Task: estimate the HSE06 on r2SCAN geometries result for the 24 Zn atoms in a-GaZnO (Ga:Zn = 2:1) (defect-free, quenched sample 2) (remark: such values missed their lab check; a learned potential made the glass).
Answer: mean absolute ⁶⁷Zn quadrupolar coupling constant C_Q over all sites 25.7 MHz, mean absolute ⁶⁷Zn C_Q of the 18 ZnO4 sites 24.9 MHz and mean absolute ⁶⁷Zn C_Q of the 5 ZnO5 sites 21.3 MHz

Task: estimate the rev-vdW-DF2 result for H atom adsorbed on Ru(0001) at a CH$_{3}$ precoverage of 6.9 nm⁻² (1.02 nm² cell).
Answer: net QTAIM charge on the adsorbate -0.25 e, Δφ on adsorption -0.02 eV and highest-frequency harmonic mode of the adsorbate 1107 cm-1

Task: estimate the PBEsol ΔSCF on r2SCAN+rVV10 geometries result for a C atom (in C4F6; bonded to 2 F and C) of reacted hexafluorobutadiene (turned into C5H3F6 (with CH3 from the slab, on Si)) on TMS-functionalized α-cristobalite SiO$_{2}$(101) with 2.4 O-TMS and 2.4 OH per nm² (coverage 0.61 per nm²) (remark: not checked against measurements; one of several forms of this termination; other products may be lower).
Answer: C 1s BE shift (reference: C attached to C and 2 F in C$_{4}$F$_{6}$ vapor) -1.67 eV

Q: What does r2SCAN+rVV10//rev-vdW-DF2 give for the reaction H2O* → OH* + H* on Al/Co-terminated CoAl(110) (remark: not checked against measurements; the slab's lower magnetic state isn't used)?
A: The surface reaction energy ΔE, each adsorbate in its own cell is -1.45 eV.

Task: estimate the r2SCAN+rVV10 result for the reaction Br* + H* → HBr(g) (recombinative desorption) at two bonded surface atoms (Ge-Br and Ge-H) on Ge(110) surface with its remaining dangling bonds terminated by H (1.36 nm² cell) (remark: this method missed its lab check on barriers).
Answer: E$_{a}$ 2.02 eV, barrier for the back reaction of the adsorbed products 0.04 eV and maximum uphill energy along the full pathway through desorption, from any state to any later one 2.30 eV

Q: What does transition-state theory on rev-vdW-DF2//r2SCAN+rVV10 give for the reaction [C7H5O2]* + Ru(EtCp)2 → EtCp* + [C7H5O2]Ru(EtCp) (Ru(EtCp)2 = bis(ethylcyclopentadienyl)ruthenium) at a full inhibitor layer of benzoic acid (bound by PhCOOH + NH2* → C7H5O2* + NH3; 4.3 per nm²), less one molecule per cell, on NH$_{2}$/NH-terminated amorphous Si$_{3}$N$_{4}$ (4.3 NH$_{2}$/nm², 4.3 NH/nm²) (1.16 nm² cell, gas at 10 Pa) (remark: not checked against measurements; from a constrained structure, not a true saddle; its edge-sharing tetrahedra may be unusually reactive; one patch of a glass that a learned potential made; the slab has a lower form; with estimated vibrations)?
A: The log10 of the rate constant from the adsorbed state in s⁻¹ at 250 °C is -53.2.

Task: estimate the PBEsol on HSE06 geometries result for a complex of C incorporated on the Al sublattice and a vacancy on the Al sublattice (CAl–VAl) in sapphire (alumina) (charge +2, spin 2, about C1 symmetry) (remark: the ground state is unsure).
Answer: sum of Al atomic spin populations -0.03 electrons, sum of C atomic spin populations 0.00 electrons and sum of O atomic spin populations 4.03 electrons

Q: What does B2GP-PLYP-D3(BJ)//ωB97X-D3(BJ) give for the gas-phase dissociation AlMe2(NHtBu) → AlMe2 + NHtBu (remark: not checked against measurements)?
A: The bond dissociation energy (BDE) at 0 K is 4.37 eV.

Task: estimate the r2SCAN+rVV10 result for one Al atom on free-standing monolayer 1H-MoS2 with a 21.8° tilt boundary of pentagons and heptagons, with Mo-Mo bonds (remark: this method missed its lab check; the top is a crossing of two electronic states).
Answer: saddle-point energy for passing through, measured from the free-atom limit -3.52 eV, energy of the penetration transition state referenced to bulk Al 0.22 eV and energy at the through-sheet saddle point with respect to an adatom on the defect-free sheet -1.94 eV

Task: estimate the harmonic transition-state theory on rev-vdW-DF2 result for the elementary step CH$_{3}$N(CH$_{3}$)CH$_{2}$C(CH$_{3}$)O* + O* → CH$_{3}$N(CH$_{3}$)CH$_{2}$C(CH$_{2}$)O* + OH* on Cu(111) (remark: this method missed its lab check on barriers; a lower minimum lies just before the saddle).
Answer: common logarithm of the rate constant of the forward reaction in s⁻¹ per site, at 200 °C and unit coverages 11.2, common logarithm of the rate constant of the forward reaction in s⁻¹ per site, at 300 °C and unit coverages 11.3 and common logarithm of the rate constant of the forward reaction in s⁻¹ per site, at 400 °C and unit coverages 11.3

Task: estimate the r2SCAN on r2SCAN+rVV10 geometries result for a Ta atom (bonded to 5 I) of gaseous tantalum pentaiodide (TaI5) (isolated molecule).
Answer: initial-state Bader charge of Ta (no core hole) 1.82 e and final-state partial charge on Ta from Bader analysis, including the charge of the core hole 1.31 e

Q: What does ωB97M-V//ωB97X-D3(BJ) give for the Si + Cl⁻ dissociation channel of gas-phase SiCl⁻ (remark: not checked against measurements)?
A: The ΔE$_{diss}$(0 K) is 1.99 eV.